Computed values

formula  space group  system  theory  remark  result
SiF3N(CH3)2* → SiF2N(CH3)2* + F* on the Si-terminated Mo3Si(110) surface  -  -  optB88-vdW//rev-vdW-DF2  the same calculation in rev-vdW-DF2 missed its lab check; the barrier may be too low, as DFT didn't follow the whole path; DFT didn't follow the whole path  activation barrier from the adsorbed reactant 0.43 eV; energy of the transition state relative to the gas-phase reactant -0.25 eV
tungsten (W)  Im-3m  compressive loading in the [110] direction, uniaxial stress state  r2SCAN  -  transverse strain (perpendicular to the load and to [001], at 0.8% compressive strain) 0.3 %; transverse strain (perpendicular to the load and to [001], at 2% compressive strain) 0.7 %; transverse strain (perpendicular to the load and to [001], at 4% compressive strain) 1.4 %; transverse strain (perpendicular to the load and to [001], at 6% compressive strain) 2.0 %; transverse strain (perpendicular to the load and to [001], at 8% compressive strain) 2.7 %; transverse strain (perpendicular to the load and to [001], at 10% compressive strain) 3.3 %
dissociative electron ionisation of an isolated TiCl4(AsH3) molecule into TiCl4⁺, neutral AsH3 and 2 outgoing electrons  -  -  B2GP-PLYP-D3(BJ)//ωB97X-D3(BJ)  not checked against measurements  thermochemical threshold energy at 0 K 11.45 eV
monoclinic gallium(III) oxide  -  (v_O–Mg_Ga) defect complex, charge -1, on the O site with 3 Ga at 1.84 to 1.94 Å and the Ga site with 6 O at 1.94 to 2.07 Å, atom: O with 2 Ga at 1.81 to 1.91 Å and 1 Mg at 1.97 Å, 2.0 Å from the defect  HSE06 ΔSCF on r²SCAN geometries  such values missed their lab check  core-level O 1s binding-energy shift (relative to the same site in the perfect crystal) -0.80 eV; core-level O 1s binding-energy shift (relative to the mean over O's sites in the perfect crystal) -1.03 eV
alpha-quartz silicon dioxide  P3221  Si_i, charge +3, spin 1/2, about C1 symmetry, nucleus: O with 2 Si at 1.60 to 1.64 Å, 3.02 Å from the atom with the most spin  PBEsol on HSE06 geometries  this charge is never the stable one  isotropic ¹⁷O hyperfine coupling a -27.3 MHz; axial ¹⁷O hyperfine coupling b (A∥ = a + 2b) -4.32 MHz; quadrupole coupling eQVzz/h of ¹⁷O -4.75 MHz; net spin on the atom (in its Voronoi cell) 0.040 electrons
transfer of one hydrogen atom from adsorbed Mo(NH)(OH) to the Mo/N-terminated β-Mo2N(001) surface to leave adsorbed MoO(NH)  -  -  r²SCAN+rVV10//rev-vdW-DF2  the same calculation in rev-vdW-DF2 missed its lab check  activation barrier from the adsorbed reactant 0.92 eV
O-precovered Ru(0001) (0.25 ML, hcp sites, 2×2)  -  O atom (bonded to C, and to 2 Ru of the surface) of intact adsorbed HCHO, at a coverage of 0.99/nm²  r²SCAN ΔSCF on r²SCAN+rVV10 geometries  not checked against measurements  core-level O 1s binding-energy shift (relative to O bonded to C in gaseous HCHO, after adding the adsorbate-free surface's work function) -3.73 eV; initial-state part of the O 1s shift (relative to O bonded to C in gaseous HCHO, after adding the adsorbate-free surface's work function) 1.32 eV; final-state (screening) part of the O 1s shift (relative to O bonded to C in gaseous HCHO, after adding the adsorbate-free surface's work function) -5.05 eV
α-gallium(III) nitride  -  Sb_N, charge +2, spin 1, about C1 symmetry, nucleus: N with 4 Ga at 1.90 to 1.98 Å, 3.25 Å from the atom with the most spin, mean of 2 alike  DD-PBE0 on HSE06 geometries  the ground state is unsure  isotropic ¹⁴N hyperfine coupling a 5.25 MHz; axial ¹⁴N hyperfine coupling b (A∥ = a + 2b) 2.52 MHz; quadrupole coupling eQVzz/h of ¹⁴N 0.53 MHz; net spin on the atom (in its Voronoi cell) 0.096 electrons
S at the Ir/TiN coincidence phase boundary with (111) planes facing each other and Ti-terminated TiN  -  one impurity atom per 1.02 nm², near-coincidence match of 16:13 surface cells, in-plane rotation 13.9°, misfit accommodated by straining TiN 0.8% and 0.8%  PBEsol  the same calculation in r2SCAN missed its lab check; an idealized interface, with no sites tried inside the TiN; the conductor would break within itself first  Rice-Wang change in the work of separation per solute atom (negative if embrittling) (solute on the Ir fracture surface) -3.81 eV
OH- and H-passivated Si(100)-2×1 with one of each per dimer, lined up on opposite sides of the dimer row  -  reaction O-H* + BCl3 → O-BCl2* + HCl (first ligand exchange), cell area 1.18 nm²  RPBE//r²SCAN+rVV10  r2SCAN+rVV10 missed its lab check on barriers  activation barrier (from the adsorbed state) 0.80 eV; transition-state energy (relative to the separated reactants) 0.91 eV; reverse barrier (from the adsorbed products) 0.87 eV; overall barrier (largest rise from any state to a later one, desorption included) 0.91 eV
fragmentation of adsorbed CH3CH(CH3)NC(CH2)NCH(CH3)CH3 into CH3CH(CH3)NCCH2 and CH3CH(CH3)N adspecies on Si-terminated CoSi2(111)  -  -  harmonic transition-state theory on RPBE//rev-vdW-DF2  -  log10 of the forward rate constant in s⁻¹ (200 °C) 7.2; log10 of the forward rate constant in s⁻¹ (300 °C) 8.4; log10 of the forward rate constant in s⁻¹ (400 °C) 9.3; log10 of the backward rate constant in s⁻¹ (300 °C, per site at unit coverages) 2.6
F-covered monoclinic ZrO2(-111), 18.0 F atoms/nm²  -  reaction Zr* + 4 F* + CH3OH(g) → Zr vacancy + ZrF3(OCH3)(g) + HF(g) at a top Zr atom (originally bonded to already come out onto the surface, 6.4 Å from its site, and has 6 F), 1.33 nm² cell of a rebuilt version of the surface  RPBE//r²SCAN+rVV10  r2SCAN+rVV10 missed its lab check on which materials etch; the surface has many rebuilt forms, and lower ones may exist; the surface is metastable, as it has a lower form  overall reaction energy per atom removed 1.32 eV
the aqueous oxidation of the Ge-Si bond of GeH2(OH)-SiH3 (a cluster model of SiGe) by HO2⁻  -  3 further explicit waters, etchant at 1 mol/L, multistep oxidation  ωB97M-V/SMD//B3LYP-D4  this method missed its lab check  Gibbs energy of the reactant complex relative to the separated reactants (25 °C) 14.4 kJ/mol; Gibbs energy of the first transition state relative to the separated reactants (Si-O forms and H transfer, 25 °C) 29.5 kJ/mol; Gibbs energy of the intermediate relative to the separated reactants (with the bond whole, 25 °C) 10.4 kJ/mol; Gibbs energy of the second transition state relative to the separated reactants (Ge-O forms, Ge-Si breaks and O-O breaks, 25 °C) 33.6 kJ/mol; Gibbs energy of the product complex relative to the separated reactants (25 °C) -451.7 kJ/mol
Y2RhSi3  P63/mmc  geometry optimized at the r²SCAN level  HSE06  -  product ρλ of resistivity and mean free path (constant mean free path, along a) 37.2 ×10⁻¹⁶ Ω m²; product ρλ of resistivity and mean free path (constant mean free path, along c) 23.4 ×10⁻¹⁶ Ω m²; product ρλ of resistivity and mean free path (constant mean free path, from the conductivity's mean over directions) 31.1 ×10⁻¹⁶ Ω m²
gas-phase electron-impact dissociative ionization e + SeI2 → SeI⁺ + I + 2e  -  -  PBE0-D3(BJ)//ωB97X-D3(BJ)  not checked against measurements  thermochemical threshold energy at 0 K 10.30 eV
wurtzite-structure Al0.67Sc0.33N with 12.5% cation-site occupancy by titanium and 4.17% charge-compensating metal-site vacancies  -  cell and ions relaxed to zero stress, single Al24Sc16Ti6N48 SQS cell  HSE06  the same calculation in r2SCAN+rVV10 missed its lab check  optical permittivity perpendicular to c 5.20; optical permittivity along c 5.56